First-principles data

Formula & Case & Method & Remark & Result \\
\hline
clean β-Ga₂O₃(010) surface & surface Ga atom (bonded to 3 O, and to Zn of the adsorbate; 0.1 Å below the adsorbate-free surface's top heavy atom) beside reacted ZnEt2 (split into C2H5Zn (on Ga and O) and C2H5 (on Ga)), at a coverage of 0.73/nm² & PBEsol ΔSCF on r2SCAN+rVV10 geometries & its lab check passed, but had no case like this; the surface is metastable, as it has a lower form; other products may be lower & core-level Ga 2p3/2 binding-energy shift (relative to the substrate's own line) 0.19 eV \\
H adsorbed as a single atom on Ru(0001) carrying 1.9 C5H4CH3 fragments/nm² & lateral cell area: 1.59 nm² & r2SCAN+rVV10//rev-vdW-DF2 & the same calculation in rev-vdW-DF2 missed its lab check on clean surfaces & formation energy (against H2(g)) -0.77 eV \\
β-Si3N4(0001) with 6.0 NH2 and 6.0 NH per nm² & C atom (in C8H21N3Ta; bonded to 2 H, N and C; one of 2 alike) of the adsorbed product of the step N-Ta(NtBu)(NEt2)2* + NH3 → N-Ta(NtBu)(NH2)(NEt2)* + HNEt2 (earlier: Ta(NtBu)(NEt2)3 binds at N-H and loses NEt2 as HNEt2), coverage 0.67 per nm² & r2SCAN ΔSCF on r2SCAN+rVV10 geometries & not checked against measurements; the product may have lower forms & core-level C 1s binding-energy shift (relative to C bonded to 2 H, N and C in gaseous Ta(NtBu)(NEt2)3, a mean over 6 such atoms) -0.72 eV; initial-state part of the C 1s shift (relative to C bonded to 2 H, N and C in gaseous Ta(NtBu)(NEt2)3, a mean over 6 such atoms) -0.06 eV; final-state (screening) part of the C 1s shift (relative to C bonded to 2 H, N and C in gaseous Ta(NtBu)(NEt2)3, a mean over 6 such atoms) -0.66 eV \\
bulk BAs (F-43m) in which O substitutes for 6.25% of the As (N_O = 2.3×10²¹ cm⁻³) & non-SOC calculation, ordered array of charge-neutral dopants, local symmetry C2v, undoped lattice constants from r2SCAN & HSE06 on r2SCAN geometries & not checked against measurements; the valence band edge is ill-defined & shift on doping of the lowest level into which the valence band edge splits (majority spin) -0.466 eV; spectral weight of the lowest level into which the valence band edge splits (majority spin) 8 %; shift on doping of the second-lowest level into which the valence band edge splits (majority spin) -0.408 eV; spectral weight of the second-lowest level into which the valence band edge splits (majority spin) 27 %; shift on doping of the third-lowest level into which the valence band edge splits (majority spin) -0.269 eV; spectral weight of the third-lowest level into which the valence band edge splits (majority spin) 18 % \\
amorphous Si₄₂C₁₀O₆₄ cell representing H-free SiOC with 9 at.% C & reaction Si-O + H2S → Si-SH + H-O of one molecule with one Si-O bond, at one 1.67 Å bond picked for a low transition state and for a low product, with the attacked Si bonded to 4 O, and the leaving O to 2 Si at an angle of 133° to the bond, with the molecule beside it, before it reacts & r2SCAN+rVV10 & the glass is a bond-switching model & distance from the attacked Si to the leaving O 1.67 Å; distance from the attacked Si to the molecule's S 4.29 Å; distance from the molecule's S to the transferred H 1.34 Å; distance from the leaving O to the transferred H 3.02 Å \\
CC(O)CC(CF₂)O(ads) → CCCC(CF₂)O(ads) + O(ads) on Al/Cu-terminated η2-CuAl(001) in the b < c < a axis setting & - & rev-vdW-DF2 & not checked against measurements & reaction energy (each species adsorbed separately) -0.75 eV \\
indium gallium oxide (amorphous, 2 In per 1 Ga) & O atom (bonded to 3 In and 1 Ga; 2.78 Å from the defect) at interstitial H (charge -1; as H on metal; nearest metals In at 2.0 Å, In at 2.0 Å, Ga at 3.0 Å, Ga at 3.2 Å and In at 3.5 Å) & HSE06 on r2SCAN geometries & such values missed their lab check; a learned potential made the glass; usually not the lowest form at this charge; includes a lasting rearrangement of the glass & quadrupole coupling C_Q of ¹⁷O 2.62 MHz \\
Br-substituted m-HfO₂(1̄11), initially bare, with 6.9 O per nm² removed and 2 Br added for each & A = 1.31 nm² per surface cell & r2SCAN+rVV10 & a rebuilt layer, which a real surface needn't reach & number of broken back bonds in the cell 3 \\
gas-phase ligand exchange NiCl2 + Si(CH3)3(N(CH3)2) → Ni(N(CH3)2)Cl + SiCl(CH3)3 & - & r2SCAN-D4//ωB97X-D3(BJ) & not checked against measurements & reaction enthalpy at 298 K -10.4 kJ/mol \\
the reaction Mo(PhMe)2* → Mo(cyclo[C(CH2)CHCHCHCHCH])(PhMe)* + H* on Mo(110) precovered with 1.1 PhMe per nm² & 1.75 nm² cell & harmonic transition-state theory on optB88-vdW//rev-vdW-DF2 & the same calculation in rev-vdW-DF2 missed its lab check on clean surfaces' barriers; the barrier may be far too high, as the path may not begin at the reactant's lowest pose; may be too fast, as any rise to the separated fragments isn't counted & log10 of the forward rate constant in s⁻¹ (200 °C) 9.3; log10 of the forward rate constant in s⁻¹ (300 °C) 10.0; log10 of the forward rate constant in s⁻¹ (400 °C) 10.5 \\
GaN(0001) having three Ga–NH₂ and one Ga–NH₃ per four top-layer Ga atoms, with 2.9 Ga–NH₂ per nm² then converted to Ga–Br & reaction NH2(surface) + HBr(g) → Br(surface) + NH3(g), A = 1.05 nm² per surface cell & rev-vdW-DF2//r2SCAN+rVV10 & not checked against measurements; a rebuilt layer, which a real surface needn't reach; the polar slab has an unscreened field & mean reaction energy (from zero up to this coverage) -1.08 eV; mean reaction energy (from 1.0 per nm² up to this coverage) -1.00 eV \\
gaseous CuCl(CO) & name: carbonylchlorocopper & G0W0@ωB97X-D3(BJ)//ωB97X-D3(BJ) & not checked against measurements & binding energy of occupied level 1 (counted from the highest, with levels of like energy grouped) 10.2 eV; binding energy of occupied level 2 (counted from the highest, with levels of like energy grouped) 10.6 eV; binding energy of occupied level 3 (counted from the highest, with levels of like energy grouped) 11.6 eV; binding energy of occupied level 4 (counted from the highest, with levels of like energy grouped) 12.0 eV; binding energy of occupied level 5 (counted from the highest, with levels of like energy grouped) 12.1 eV; binding energy of occupied level 6 (counted from the highest, with levels of like energy grouped) 17.7 eV \\
a 2-atom Re cluster on hydroxylated α-Al2O3(0001), with 15.3 bridging OH per nm² & lowest form found, unreacted with the surface & r2SCAN+rVV10 & this method missed its lab check & binding energy per atom against isolated adatoms (positive if bound) 1.65 eV; energy to detach one atom as an isolated adatom 3.29 eV; energy per atom relative to the bulk metal 5.53 eV; binding energy per atom against free atoms (positive if bound) 2.43 eV \\
amorphous In-Ga-Zn oxide (In:Ga:Zn = 1:3:6) & O atom (bonded to 2 Ga and 2 Zn; 3.34 Å from the defect) at an O vacancy with one H 2.9 Å away (charge -1; as H on metal; the missing O was bonded to 1 Ga and 2 Zn; the metals nearest to the vacant site are Ga at 1.5 Å, Zn at 1.7 Å, Zn at 1.8 Å, Zn at 2.7 Å and Ga at 3.3 Å) & r2SCAN meta-GGA & not checked against measurements; a learned potential made the glass; metals trap two of the electrons, and in HSE06 such forms are almost never as stable as charge +1; without the cell's charged background, about 0.2 eV higher per unit of positive charge; with the core hole its sign may differ & initial-state O 1s binding-energy shift (relative to its element's mean in the defect-free film) 0.22 eV; initial-state O 1s binding-energy shift (relative to the same atom without the defect) 0.05 eV \\
unsupported (112) nanosheet comprising 8 cationic layers of t-Hf₀.₅Zr₀.₅O₂ (P42/nmc) & Miller indices referred to a 3.6 × 3.6 × 5.2 Å cell, alternating Hf and Zr planes, under -1.5% biaxial strain, clean surfaces & one-shot HSE06 on r2SCAN+rVV10 orbitals and geometries & not checked against measurements; the k-mesh can miss a band edge & electron affinity (from the bulk band edge, mean of both faces) 1.96 eV \\
alpha-cristobalite SiO₂ (101) surface, single silanol coverage 4.9 /nm² & reaction O-Sb(NMe2)2* + H → O-Sb(NMe2)(NMeCH2)* + H2 (hydrogen abstraction by a radical; following O-H* + Sb(NMe2)3 → O-Sb(NMe2)2* + HNMe2; the grafted Sb is bonded to one O of the surface), lateral cell area of 1.63 nm² & ωB97M-V//r2SCAN+rVV10 & not checked against measurements & activation barrier (from the adsorbed state) 0.08 eV; transition-state energy (relative to the separated reactants) 0.25 eV; reverse barrier (from an intermediate) 0.76 eV; overall barrier (largest rise from any state to a later one, desorption included) 0.25 eV \\